{"formula": "K2AgVS4", "sg": "Fddd", "xc": "r2SCAN+rVV10", "ΔEf [eV/atom]": -1.1}
{"formula": "AgBi3Ge6O18", "sg": "P1", "xc": "r²SCAN", "average volume per atom [Å3/atom]": 15}
{"formula": "NdIr3Si2", "sg": "Imma", "xc": "r²SCAN", "mean formation energy of a set of vacancies [eV]": 1.88}
{"formula": "Y17Bi6SbO36", "sg": "P1", "case": "(210) surface", "xc": "r²SCAN", "remark": "perhaps lowered by a distortion", "specific surface energy [J m⁻²]": 1.0}
{"formula": "NdScSi", "sg": "I4/mmm", "xc": "GGA-PBEsol", "remark": "4f moments left out; the magnetic order is undecided", "maximum atomic magnetic moment μ_max [μB]": 0.15, "spontaneous magnetization [T]": 0.10, "abs((N_↑ − N_↓)/(N_↑ + N_↓)) at EF [%]": 10, "lowest energy among non-FM spin configurations, referenced to FM [meV per magnetic atom]": 4}
{"formula": "Cu2GeTeS2", "sg": "Cc", "xc": "r²SCAN", "mass density [g cm⁻³]": 5.18, "energy above the convex hull of competing phases [meV/atom]": 64, "cohesive energy Ec [eV/atom]": 3.57}
{"formula": "Ba4LaAu7F32", "sg": "P1", "xc": "r²SCAN", "bulk modulus B [GPa]": 25}
{"formula": "ScTi2N2", "sg": "C2/m", "case": "neutral V_{N} center, at the N-rich extreme", "xc": "r²SCAN", "ΔEf [eV]": 4.4}
{"formula": "Bi3InS6", "sg": "R3m", "xc": "rev-vdW-DF2", "calculated Eg [eV]": 0.8}
{"formula": "ZnZrN2", "sg": "I41/amd", "xc": "r2SCAN+rVV10", "average volume per atom [Å3/atom]": 11}
{"formula": "Hg7Cd4MoTe8S4", "sg": "P1", "xc": "r2SCAN+rVV10", "ΔEf [eV/atom]": -0.2}
{"formula": "Ba2Zr7O16", "sg": "R-3", "xc": "HSE06 (on a learned potential's structures, which DFT didn't relax again where its forces were small, with any size correction from that potential's own relaxations, and in HSE06's lattice)", "HSE06 migration energy for vacancy-mediated O diffusion along the most favorable pathway [eV]": 1.35}
{"formula": "ordered HgTe0.8Se0.2", "sg": "R3m", "case": "neutral V_{Hg} center", "xc": "r2SCAN+rVV10", "net moment change per monovacancy (ΔM_vac) [μB]": 0.00}
{"formula": "BaHf(BO3)2", "sg": "R-3c", "xc": "r²SCAN", "self-trapped electron level depth [eV]": 3.30, "stabilization energy due to electron self-trapping [eV]": 0.84}
{"formula": "Mn3V2O8", "sg": "Cmce", "xc": "a search for hops corrected in HSE06 (with a learned potential, which alone relaxed some or all structures)", "HSE06-calculated migration energy Em of H_i along the easiest route [eV]": 0.494}
{"formula": "Lu7Ni2Te2", "sg": "Imm2", "xc": "r²SCAN", "remark": "the magnetic order is undecided", "net magnetization [μ_B/atom]": 0.0}